Computed values

crystal	symmetry	method	net magnetization [Bohr magnetons per atom]
La2Mg5Ag5	Pmmm	r2SCAN	0.00
ThNF	R-3m	optB86b-vdW	0.00